Calculated properties

Sc2Cu2Al2InSn [Cmmm] was studied in GGA-PBEsol (remark: without LO-TO splitting), where its highest-frequency Γ mode without LO–TO splitting equals 316 cm-1. C12H4I4O2S4 [P-1] (at 4.5 GPa) was studied in rVV10 (remark: without LO-TO splitting), where its highest-frequency Γ mode without LO–TO splitting equals 3178 cm-1. EuNi2In2 [C2/m] was studied in r²SCAN (remark: without LO-TO splitting), where its highest-frequency Γ mode without LO–TO splitting equals 227 cm-1. Within SevenNet-0 (machine-learned potential), HfIrAu [Cmcm] (remark: without LO-TO splitting) is found to have a highest-frequency Γ mode without LO–TO splitting of 147 cm-1. Within PET-OMat-S (machine-learned potential), Pb2GeTe4 [P21/m] (remark: without LO-TO splitting) is found to have a highest-frequency Γ mode without LO–TO splitting of 221 cm-1. Within r²SCAN+D3(BJ), C26H10N4 [P-1] (pressure: 4 GPa) (remark: without LO-TO splitting) is found to have a highest-frequency Γ mode without LO–TO splitting of 3244 cm-1. Within MACE-MPA-0 (machine-learned potential), Mn4PtPd2Ni3 [P4mm] (remark: without LO-TO splitting) is found to have a highest-frequency Γ mode without LO–TO splitting of 236 cm-1. CTe2 [Cmce] (pressure: 6 GPa) was studied in r²SCAN+D3(BJ) (remark: without LO-TO splitting), where its highest-frequency Γ mode without LO–TO splitting equals 1017 cm-1. Within GGA-PBEsol, YP [Fm-3m] (remark: without LO-TO splitting) is found to have a highest-frequency Γ mode without LO–TO splitting of 256 cm-1. Within PET-OMat-S (machine-learned potential), AuAgGe4P4 [P2/c] (remark: without LO-TO splitting) is found to have a highest-frequency Γ mode without LO–TO splitting of 419 cm-1. Within SevenNet-l3i5 (machine-learned potential), Cs2La2SSe3 [P3m1] (remark: without LO-TO splitting) is found to have a highest-frequency Γ mode without LO–TO splitting of 202 cm-1. Zr2Ir2Zn [P4/mbm] was studied in MACE-MPA-0 (machine-learned potential) (remark: without LO-TO splitting), where its highest-frequency Γ mode without LO–TO splitting equals 184 cm-1. Within PET-OMat-S (machine-learned potential), YSc2InN4 [Pmmm] (remark: without LO-TO splitting) is found to have a highest-frequency Γ mode without LO–TO splitting of 589 cm-1. Within PET-OMAD-S (machine-learned potential), BeAsP [Pna21] (remark: without LO-TO splitting) is found to have a highest-frequency Γ mode without LO–TO splitting of 599 cm-1. Within GGA-PBEsol, Ni12AlSi3 [P4/mmm] (remark: without LO-TO splitting) is found to have a highest-frequency Γ mode without LO–TO splitting of 347 cm-1. Within PET-OMat-S (machine-learned potential), HgCdSeTe [R3m] (remark: without LO-TO splitting) is found to have a highest-frequency Γ mode without LO–TO splitting of 162 cm-1. Sb2InSn [P4/mmm] was studied in HSE (remark: without LO-TO splitting), where its highest-frequency Γ mode without LO–TO splitting equals 123 cm-1. VFeCoNi [Pmmm] was studied in r²SCAN (remark: doubtful; without LO-TO splitting), where its highest-frequency Γ mode without LO–TO splitting equals 287 cm-1. Within GGA-PBEsol, marcasite FeTe2 [Pnnm] (remark: without LO-TO splitting) is found to have a highest-frequency Γ mode without LO–TO splitting of 280 cm-1. Within MACE-MPA-0 (machine-learned potential), Zr4Ti2VBi [Amm2] (remark: without LO-TO splitting) is found to have a highest-frequency Γ mode without LO–TO splitting of 187 cm-1. YTiPd6 [Pmm2] was studied in GGA-PBEsol (remark: without LO-TO splitting), where its highest-frequency Γ mode without LO–TO splitting equals 213 cm-1. Within rVV10, CdLa2MnO6 [R-3] (remark: without LO-TO splitting) is found to have a highest-frequency Γ mode without LO–TO splitting of 635 cm-1. Within PET-OMAD-S (machine-learned potential), In2AlGaTe4 [Cm] (remark: without LO-TO splitting) is found to have a highest-frequency Γ mode without LO–TO splitting of 303 cm-1. Within GGA-PBEsol, KUCuTe3 [Cmcm] (remark: without LO-TO splitting) is found to have a highest-frequency Γ mode without LO–TO splitting of 172 cm-1.